First-principles data

1. low-density amorphous InGaZnO$_4$ (5.24 g/cm³), Zn atom (bonded to 5 O at 1.99 to 2.15 Å), quenched sample no. 5, free of defects: r2SCAN with semicore states (remark: such values missed their lab check; a learned potential made the glass) quadrupole coupling C_Q of ⁶⁷Zn 13.9 MHz